DFT results

Formula; Space group; Theory; Calculated smallest direct gap [eV]
HfSiO₄; #186; LDA; 4.726